Relaxed structures from a DFT study of interstitial F near the interface of amorphous Al2O3 on amorphous InGaZn4O7

They can include metastable forms and reference structures, such as a clean host or a free molecule. Learned potentials proposed many of the starting structures, and made any amorphous part.

A periodic cell (Al104FGa22In22O310Zn88, net moment 1 μB), relaxed in HSE06:
547
Lattice="11 11 0 -11 11 0 0 0 25.5228" pbc="T T T"
Zn 3.562 4.384 0.033
O -8.836 11.316 0
Al -7.392 12.343 0.029
Al 3.63 12.349 0.046
Zn 3.59 15.403 0.043
Zn 0.555 1.347 0.195
O -2.441 7.763 0.159
Zn 0.561 12.335 0.195
O -5.496 14.858 0.17
O 5.552 14.956 0.169
O -2.435 18.765 0.184
Al -0.311 4.579 0.321
Zn -5.918 8.625 0.319
Al -0.306 15.581 0.342
Zn 2.249 17.964 0.341
Zn 2.246 6.979 0.365
Zn -0.482 7.894 0.429
Zn 5.097 8.643 0.373
Zn -0.48 18.907 0.445
O -4.023 9.719 0.54
Ga -4.383 11.491 0.49
Ga 6.652 11.499 0.507
In -3.447 5.823 0.643
O 7.004 9.73 0.58
O -7.802 8.839 0.748
In -3.42 16.828 0.67
O 3.21 8.84 0.781
O 3 5.61 1.419
O -4.999 7.208 1.389
O 6.012 7.205 1.423
Zn -2.387 13.274 1.427
Zn 8.625 13.294 1.426
O 3 16.62 1.428
O -7.038 12.842 1.687
O 3.975 12.873 1.699
O -0.563 1.552 1.833
O -0.565 12.551 1.832
O -3.22 3.975 2.062
O -0.126 4.468 2.104
O 0.872 7.598 2.096
In 7.747 8.449 2.116
In -3.259 8.45 2.09
O -4.145 12.345 2.097
O 6.876 12.363 2.111
O -3.228 14.961 2.065
O -0.126 15.478 2.125
O 0.868 18.604 2.097
In -5.283 14.19 2.261
In 5.733 14.204 2.266
Zn -6.531 6.53 2.372
Zn 4.463 6.52 2.375
O -2.361 6.583 2.533
Zn 1.364 5.695 2.562
Zn -8.625 8.899 2.595
Zn 2.369 8.902 2.617
Zn 1.368 16.706 2.569
O -2.358 17.574 2.552
Zn -0.273 10.889 2.796
Zn 10.721 10.89 2.796
O -1.465 9.357 2.933
O -9.318 10.676 3.045
O 1.688 10.688 3.041
Ga -7.943 11.954 3.045
Ga 3.063 11.966 3.049
O -1.461 20.352 2.951
Zn 0.338 2.794 3.158
Zn 0.338 13.792 3.159
O -6.127 15.871 3.305
O 4.88 15.882 3.305
Zn -0.505 7.701 3.537
Zn -0.501 18.696 3.545
In -2.06 4.831 3.63
O -7.202 7.916 3.615
O 3.798 7.911 3.621
O -4.043 9.575 3.619
O 6.961 9.582 3.639
In -2.061 15.814 3.636
O 2.184 2.445 3.789
O -6.599 11.008 3.844
O 4.408 11.018 3.841
O 2.185 13.452 3.793
Zn -4.695 11.638 3.852
Zn 6.314 11.646 3.858
O 1.961 5.461 4.439
Zn -5.711 8.942 4.438
Zn 5.288 8.941 4.436
O -5.458 13.537 4.36
O 5.549 13.548 4.362
O 1.962 16.464 4.444
In 3.441 3.857 4.632
Ga -2.363 10.001 4.579
Ga 8.643 10.004 4.595
In 3.445 14.864 4.631
O -0.788 3.401 4.684
O -0.787 14.393 4.691
Zn -5.24 5.72 4.835
O -0.729 11.152 4.78
O 10.274 11.155 4.784
Zn -5.241 16.712 4.831
O 0.926 8.381 4.862
O 0.925 19.374 4.869
O -1.035 6.306 5.008
O -1.04 17.301 5.015
Zn 2.609 7.311 5.076
Zn 2.613 18.314 5.074
Zn -9.98 10.32 5.191
Zn 1.012 10.325 5.208
O -3.415 5.021 5.279
O -3.332 11.412 5.348
O -3.419 16.008 5.281
O 7.674 11.42 5.359
O -4.653 7.37 5.561
O 6.35 7.363 5.554
In 0.389 4.834 5.732
Zn -6.738 11.471 5.728
Zn 4.259 11.476 5.726
In 0.39 15.831 5.734
O -2.074 8.621 5.763
O -2.075 19.621 5.78
Ga -2.877 6.862 5.902
Zn -1.583 12.533 5.935
Zn 9.419 12.541 5.935
Ga -2.875 17.853 5.898
O -6.359 15.636 6.082
O 4.643 15.643 6.084
O -5.91 9.741 6.198
O 5.079 9.741 6.194
O -8.591 11.225 6.204
O 2.409 11.229 6.208
In -4.555 14.214 6.182
In 6.45 14.224 6.182
In -0.259 7.94 6.591
In -0.257 18.936 6.596
O 1.808 3.588 6.672
O 1.807 14.587 6.674
O 3.244 7.729 6.847
O 3.248 18.725 6.847
Zn -4.366 10.804 6.913
Zn 6.625 10.805 6.907
Zn 1.52 1.664 7.028
O -5.628 12.454 7.025
O 5.374 12.461 7.019
Zn 1.517 12.665 7.037
O -2.818 13.443 7.144
O 8.192 13.465 7.143
Zn -5.677 8.132 7.233
Zn 5.324 8.128 7.224
O 0.559 6.166 7.412
Zn -8.231 9.586 7.447
Zn 2.773 9.59 7.449
O 0.56 17.161 7.416
O 0.737 9.476 7.48
O 0.744 20.465 7.486
O -0.297 1.475 7.595
O -0.301 12.468 7.599
O -2.262 6.915 7.724
O -2.268 17.894 7.72
Zn 4.683 5.113 7.97
Zn 4.687 16.125 7.971
Zn 2.326 6.788 8.236
O -4.749 15.035 8.191
O 6.26 15.054 8.187
Zn 2.325 17.788 8.236
O 6.754 9.641 8.438
Zn -1.29 2.868 8.547
Ga 1.974 3.833 8.528
O -5.394 6.763 8.541
O 5.6 6.753 8.53
O -4.227 9.658 8.459
Zn -1.302 13.855 8.548
Ga 1.973 14.839 8.528
Zn -6.766 12.177 8.582
Zn 4.242 12.195 8.579
Zn 0.045 21.834 8.637
Zn 0.042 10.831 8.654
Zn -3.686 5.638 8.836
Zn -4.011 13.359 8.805
Zn 7.003 13.384 8.803
Zn -3.693 16.619 8.829
O -7.165 10.295 8.922
O 3.836 10.312 8.925
O -8.444 13.118 8.896
O 2.559 13.124 8.895
Zn -0.748 5.731 8.955
Zn -0.753 16.718 8.956
O 3.115 5.123 9.115
In -2.665 8.519 9.139
In 8.314 8.5 9.112
O 3.12 16.124 9.114
O -2.207 4.477 9.349
O -2.213 15.463 9.343
O 0.398 4.022 9.415
O 0.396 15.013 9.417
O -1.488 10.127 9.711
O 9.494 10.114 9.659
O 2.356 7.747 9.852
O -5.318 12.397 9.939
O 5.696 12.415 9.927
O 2.365 18.73 9.861
Zn -5.292 10.243 10.105
Zn 5.689 10.237 10.077
O -2.441 13.039 10.081
O 8.571 13.048 10.079
O -0.542 7.131 10.273
O -9.833 10.958 10.253
O 1.177 10.971 10.261
O -0.54 18.118 10.272
O -3.452 7.1 10.417
Zn -5.462 7.281 10.405
Zn 5.528 7.271 10.393
O -3.462 18.086 10.401
In -8.152 9.605 10.687
In 2.849 9.617 10.693
Ga -2.427 11.374 10.835
Ga 8.546 11.355 10.772
In -8.852 12.679 10.982
In 2.154 12.695 10.981
Ga -2.559 3.689 11.111
Ga 1.098 7.268 11.067
Ga -2.581 14.672 11.11
Ga 1.098 18.254 11.069
Zn 3.473 5.099 11.235
O -6.235 8.843 11.246
O 4.759 8.838 11.231
Zn 3.482 16.102 11.237
Zn 0.416 4.407 11.383
Zn -0.207 9.979 11.412
O -3.818 10.396 11.388
O 7.162 10.386 11.352
Ga -5.603 13.456 11.405
Ga 5.416 13.472 11.396
O -4.399 14.875 11.367
O 6.624 14.889 11.367
Zn 0.402 15.399 11.381
Zn -0.235 20.93 11.357
O -7.302 14.174 11.487
O 3.715 14.18 11.483
Zn -2.005 6.967 11.735
Zn -2.021 17.952 11.721
O -7.511 11.301 11.814
O 3.493 11.32 11.82
O -1.407 15.927 11.84
O -1.386 4.941 11.853
O 4.944 6.143 11.943
O -6.041 6.142 11.95
O 1.207 8.816 12.046
O 1.714 16.759 12.047
O 1.195 19.811 12.037
O 0.702 2.645 12.119
O 1.713 5.777 12.056
O 9.759 11.378 12.132
O -1.199 11.436 12.182
O 0.739 13.663 12.153
O -1.603 19.651 12.631
O -1.581 8.658 12.671
Zn -4.516 5.297 12.78
Zn -4.545 16.282 12.78
O -2.5 2.658 12.912
O -2.534 13.639 12.904
Ga -0.81 1.909 13.045
Zn -6.266 7.85 12.986
Zn 4.748 7.863 12.973
Zn -3.243 9.597 13.044
Zn 7.755 9.612 13.019
O 5.651 12.638 13.133
Ga -0.798 12.986 13.133
O -5.384 12.625 13.151
Al -6.909 11.534 13.426
Al 4.13 11.55 13.418
O -2.974 6.24 13.603
O -3.02 17.232 13.601
Zn 0.044 8.6 13.707
Zn 0.007 19.599 13.684
Zn -1.3 5.287 13.807
Zn -1.354 16.275 13.789
O 3.034 7.551 13.89
O 2.999 18.541 13.869
Al 2.037 6.087 14.04
Al 1.998 17.07 14.015
O -4.663 8.348 14.105
O 6.349 8.365 14.088
Ga -3.886 13.416 14.123
Ga 7.138 13.421 14.121
Zn 1.59 13.719 14.147
Zn -6.711 14.238 14.087
Zn 4.329 14.262 14.106
Zn 1.519 2.734 14.164
O 2.741 4.45 14.239
O -7.873 12.674 14.231
O 2.764 15.449 14.229
O 0.204 17.683 14.187
O 0.265 6.705 14.275
O 4.245 10.012 14.344
O 3.205 12.679 14.287
O -4.83 15.054 14.347
O 6.204 15.069 14.342
O 0.151 1.258 14.392
O -0.343 3.817 14.44
O -6.792 10.005 14.381
O 0.222 12.275 14.427
O -0.435 14.755 14.39
O -3.778 10.63 14.64
O 7.235 10.669 14.616
O 1.272 9.659 14.832
O 1.219 20.641 14.844
Al -3.43 7.324 14.939
Al -8.169 8.917 14.944
Al 2.881 8.943 14.95
Al -3.446 18.33 14.946
Al -5.218 9.78 15.278
Al 5.807 9.795 15.254
Al -10.636 11.036 15.55
Al 0.402 11.025 15.561
O -3.173 12.896 15.768
O 7.81 12.909 15.789
O -1.987 18.857 15.802
O -2.05 7.896 15.883
O -1.246 10.444 15.946
O 1.773 16.978 15.942
O 4.365 5.68 16.028
O 1.891 6.03 16.023
O 9.723 10.446 15.999
Al -2.842 11.188 15.988
Al 8.133 11.2 16.005
Al -5.078 15.805 16.044
Al 0.157 17.703 16.001
Al 0.278 6.727 16.09
Al -0.211 14.798 16.107
Al 5.896 15.783 16.052
O 4.345 16.723 16.054
Al -0.16 3.818 16.155
Al 3.001 4.432 16.162
O -4.239 6.394 16.163
O -6.467 14.217 16.157
O 4.614 14.276 16.178
Al 2.959 15.49 16.162
O -4.221 17.419 16.206
O 1.556 3.275 16.311
O 1.52 14.278 16.268
O -0.818 5.471 16.64
O -7.912 8.357 16.578
O 3.195 8.44 16.595
O -5.614 11.225 16.575
O 5.347 11.201 16.562
O -0.907 16.429 16.569
O 6.352 8.929 16.702
O -4.79 8.887 16.752
O -3.555 15.199 16.907
O -3.577 4.201 16.981
Al -1.263 8.994 16.97
O -10.059 11.667 16.984
O 0.259 19.133 17.047
Al -1.304 19.96 16.964
O 0.346 8.224 17.057
O 0.94 11.558 17.065
Al -6.142 12.808 17.145
Al 4.859 12.814 17.134
O -1.123 13.902 17.245
O -1.156 2.983 17.267
Al 3.505 6.492 17.407
Al 3.532 17.563 17.442
Al 1.637 13.023 17.536
Al -3.013 13.586 17.5
Al 7.967 13.569 17.53
Al -2.428 16.383 17.544
Al 1.726 2.016 17.587
Al -2.342 5.306 17.588
Al -4.509 7.396 17.692
O -3.222 10.945 17.704
O 7.731 11.018 17.741
Al 6.413 7.473 17.779
Al 1.94 8.676 17.836
Al 1.82 19.579 17.8
O 3.093 4.728 17.958
Al -4.941 10.247 17.985
Al 6.078 10.262 17.982
O -7.636 12.373 18.047
O 3.302 12.561 17.953
O 3.09 15.784 17.951
O 6.179 13.394 18.229
O -4.82 13.484 18.164
O 5.018 6.585 18.439
O -3.178 6.567 18.512
O -5.97 6.755 18.484
O -3.219 17.61 18.538
O 2.417 7.208 18.623
O -1.459 9.448 18.682
O -9.255 10.014 18.741
O 2.375 18.192 18.655
O -1.539 20.422 18.672
O -6.604 9.662 18.876
O 2.236 10.051 18.853
O 1.105 13.964 18.925
O 1.134 2.944 18.959
Al -0.777 3.068 19.116
O 5.987 8.838 19.082
Al -7.818 10.938 19.103
O -2.202 12.896 19.058
O 8.813 12.902 19.06
Al -0.79 14.082 19.1
O -1.849 15.57 19.096
O -1.809 4.576 19.167
O -4.585 8.865 19.207
Al -2.038 11.139 19.218
Al 8.93 11.144 19.245
O 5.096 11.161 19.323
Al 3.338 11.364 19.256
F -5.199 11.461 19.374
Al 2.537 4.209 19.522
Al 2.514 15.223 19.494
Al -5.237 14.129 19.733
Al 5.726 14.165 19.735
O -4.581 4.781 20.061
O 1.139 5.31 20.075
Al -5.835 6.039 20.104
Al 5.187 5.963 20.079
Al -0.962 8.529 20.083
O 3.934 14.135 20.112
O -7.016 14.152 20.118
O -4.544 15.733 20.06
O 1.123 16.292 20.087
Al -1.072 19.479 20.069
Al -2.826 5.654 20.155
O 0.757 8.414 20.159
Al -2.849 16.611 20.155
Al 2.041 6.97 20.338
O -0.278 11.261 20.288
O 10.607 11.256 20.295
O 0.637 19.333 20.262
Al -6.114 8.802 20.442
Al 1.217 10.146 20.442
Al 1.972 17.973 20.366
O -1.722 7.058 20.46
Al -9.952 10.09 20.451
O -1.743 17.984 20.477
O 3.569 5.606 20.643
Al 5.057 8.665 20.579
O -3.084 10.817 20.636
O 7.745 10.849 20.565
O 3.563 16.598 20.644
O -8.528 11.216 20.718
O 2.475 11.43 20.804
O -0.466 3.026 20.946
Al 6.097 11.386 20.862
O -0.459 14.032 20.942
O -7.782 8.346 21.017
O 3.326 8.351 20.984
Al -4.664 11.443 21.087
O 5.902 13.113 21.145
O 5.855 7.175 21.203
O -5.239 7.311 21.168
O -5.041 13.16 21.205
Al 0.569 4.364 21.415
Al 0.577 15.361 21.443
O -5.743 10.121 21.572
O -1.545 20.177 21.647
Al -0.276 1.431 21.682
O -1.38 9.179 21.697
O 5.307 10.014 21.66
Al -0.21 12.442 21.674
Al -6.722 13.653 21.842
Al 4.248 13.654 21.853
O 2.191 3.782 22.027
O -2.619 5.573 22.02
O -2.636 16.524 22.04
O 1.84 6.653 22.144
O 2.196 14.762 22.062
Al -1.964 7.316 22.2
Al 8.395 10.515 22.231
O 1.818 17.594 22.166
Al -1.998 18.28 22.204
Al -2.456 10.49 22.268
O 1.002 10.058 22.385
O 0.876 21.101 22.375
Al 3.283 5.346 22.513
Al -8.659 11.297 22.503
Al 3.275 16.342 22.519
Al 2.379 11.324 22.594
O -1.69 12.15 22.59
O 9.227 12.151 22.554
Al 2.982 8.081 22.75
O -7.073 12.164 22.73
Al -8.047 8.052 22.757
O 3.979 12.165 22.78
O -6.294 15.094 22.839
O 4.71 15.1 22.823
O 1.093 1.622 22.875
O -4.113 11.354 22.94
O 1.101 12.619 22.943
O -0.213 4.816 22.953
Al -5.05 7.284 23.03
O -3.368 7.981 22.98
O 6.831 11.353 22.998
O -0.218 15.803 22.979
Al 5.969 7.211 23.1
O 7.627 7.897 23.051
O -6.801 6.832 23.178
O 4.209 6.833 23.171
Al -2.041 4.603 23.335
O -0.562 7.471 23.301
Al -5.996 10.571 23.339
O -0.582 18.488 23.274
Al -0.328 9.28 23.392
Al 5.083 10.58 23.389
O -3.435 14.377 23.434
O 7.553 14.409 23.399
Al -2.042 15.582 23.359
Al -0.417 20.303 23.384
O -7.778 9.858 23.465
O 3.284 9.856 23.501
Al -3.055 12.671 23.572
Al 7.886 12.688 23.558
Al 1.648 3.258 23.746
Al 0.832 6.345 23.657
Al 0.798 17.349 23.662
Al 1.665 14.268 23.79
O -1.993 9.943 23.926
O 8.94 9.952 23.895
O -5.273 8.914 24.027
Al -4.961 15.209 24.018
Al 6.046 15.268 23.985
O 2.275 5.087 24.081
O 5.76 8.878 24.09
O 2.28 16.089 24.112
O -4.46 5.932 24.168
O 1.945 7.876 24.22
O -4.48 16.87 24.243
O 1.91 18.878 24.214
Al -3.289 8.895 24.539
Al 7.694 8.884 24.562
O -8.003 13.73 24.761
O 3.037 13.743 24.777
Al -8.905 9.581 24.994
Al 2.139 9.576 25.011
O -5.958 11.433 25.03
O 0.377 3.155 25.064
O -1.924 4.759 25.116
O 0.32 9.531 25.104
O 5.057 11.417 25.091
O 0.403 14.16 25.106
O -1.919 15.74 25.138
O 0.276 20.54 25.089
O -2.985 12.442 25.282
O 8.009 12.491 25.277
O 0.358 6.145 25.425
O 0.341 17.153 25.43
O 2.186 11.325 25.512
